DFT results

o-Hf0.5Zr0.5O2(100)/a-SiO2 heterostructure, Zr atom (bonded to 7 O at 2.06 to 2.39 Å and 1 H at 2.15 Å; bonded to the added H; 6.1 Å into the orthorhombic Hf0.5Zr0.5O2 from the interface) at interstitial H (charge -1; 4.1 Å into the orthorhombic Hf0.5Zr0.5O2 from the interface) in a stack by HSE06 hybrid DFT (remark: one small model of the interface; the alloy is an ordered stand-in) → intrinsic-atomic-orbital (IAO) charge of Zr (ground state) 1.57 e
bare TiN(100), bis(ethylbenzene)molybdenum adsorbed on a full inhibitor layer of acetylacetone (enol) (bound by Hacac → C5H7O2* + ½ H2; 3.4 per nm²), 1.78 nm² cell, gas at 10 Pa by transition-state theory on r2SCAN+rVV10 (remark: not checked against measurements; with estimated vibrations) → log10 of the equilibrium fractional coverage by the intact molecule, ignoring reactions (250 °C) -8.9
gaseous GaHEt2 by PBE0-D3(BJ) → Ga-H distance (centre to ligand) 1.568 Å, Ga-C distance (centre to ligand) 1.968 Å, intrinsic atomic orbital charge on the central Ga 0.74 e, Bader charge on the central Ga 1.25 e
gaseous GaCl(OH)⁺, singlet, cation of: chloro(hydroxo)gallium by ωB97X-D3(BJ) → harmonic wavenumber (mode 1 of 6 in ascending order) 146 cm-1, harmonic wavenumber (mode 2 of 6 in ascending order) 162 cm-1, harmonic wavenumber (mode 3 of 6 in ascending order) 507 cm-1, harmonic wavenumber (mode 4 of 6 in ascending order) 761 cm-1, harmonic wavenumber (mode 5 of 6 in ascending order) 889 cm-1, harmonic wavenumber (mode 6 of 6 in ascending order) 3823 cm-1
amorphous Al2O3 surface with OH at an areal density of 7.2 nm⁻², surface Al atom (bonded to 5 O, and to O of the adsorbate; 2.0 Å below the adsorbate-free surface's top heavy atom) beside intact adsorbed SiMe3(OH), surface coverage 0.90 nm⁻² by PBEsol ΔSCF on r2SCAN+rVV10 geometries (remark: its lab check passed, but had no case like this; one small patch, and a learned potential made the glass; the surface is metastable, as it has a lower form; its calibration, in a metal, may not carry over) → core-level Al 2p3/2 binding energy (from the vacuum level of the adsorbate-free surface, calibrated to one measured line) 79.68 eV
SiH3SiH* → SiH3* + SiH* on Si-terminated tetragonal WSi2(112) by optB88-vdW//rev-vdW-DF2 (remark: the same calculation in rev-vdW-DF2 missed its lab check) → activation barrier from the adsorbed reactant 0.69 eV
N occupying the oxygen site in amorphous 1:2:1 In-Ga-Zn oxide, O site, originally CN = 3 with r(O–Ga) = 1.82, 1.90 Å and r(O–In) = 2.20 Å, EC − EF = 0, w.r.t. ½N2 and ½O2 by DD-PBE0 (remark: a learned potential made the glass; not checked against measurements, and a related check on crystals missed; a single hole may be bound too weakly; one site in one model) → formation energy (charge 0) 4.75 eV
gas-phase dissociative ionization e⁻ + InCpMe → InCp + CH3⁺ + 2 e⁻ by ωB97M-V//ωB97X-D3(BJ) (remark: not checked against measurements) → thermochemical threshold energy at 0 K 9.94 eV
the gas-phase ion-pair formation e⁻ + SiF(OSiH3) → SiF⁺ + SiH3O⁻ + e⁻ by r2SCAN-D4//ωB97X-D3(BJ) (remark: not checked against measurements) → thermochemical threshold energy at 0 K 9.93 eV
amorphous SiO2 slab terminated with OH at an areal density of 4.1 nm⁻², etch step (*O)2SiF2 + H2(g) → (*O)SiHF2 + *OH (H2 breaking the Si-O back bond; once the site has reacted with 1 HF), at the Si atom initially bonded to two F (1.57, 1.58 Å) and two O (1.60, 1.61 Å), 1.61 Å bond cleaved, 1.45 nm² surface cell by transition-state theory on RPBE//r2SCAN+rVV10 (remark: r2SCAN+rVV10 missed its lab check on barriers; one patch of a glass that a learned potential made; one site of one small amorphous model; the surface is metastable, as it has a lower form) → log10 of the rate of crossing the barrier in s⁻¹ (from the gas at 1 Torr, per free site, 25 °C) -39.0, log10 of the rate of crossing the barrier in s⁻¹ (from the gas at 1 Torr, per free site, 250 °C) -20.6, log10 of the rate of crossing the barrier in s⁻¹ (from the gas at 1 Torr, per free site, 600 °C) -10.8
ordered Ge0.25Si0.75 in P-4m2, W_Si, chemically ordered alloy, 1c position with a first shell of 4 Si at a mean radius of 2.36 Å by DD-RSH-CAM (remark: a charge may not be stable; this method missed its lab check) → highest stable charge 0.00 e, lowest stable charge -1 e
interstitial O in amorphous InGaZnO4 (cooled at 3 K/ps), at a site where it rests at charge 0 as a peroxide ion, with O bonded to Ga at 2.02 Å, In at 2.22 Å, and O bonded to In at 2.16 Å, In at 2.24 Å by HSE06 (relaxed in HSE06) (remark: a learned potential made the glass; not checked against measurements, and a related check on crystals missed; one site in one model) → transition level below conduction band (0/-1) 0.79 eV, transition level below conduction band (-1/-2) 1.31 eV, transition level above valence band (0/-2) 1.73 eV, transition level above valence band (0/-1) 1.99 eV, transition level above valence band (-1/-2) 1.47 eV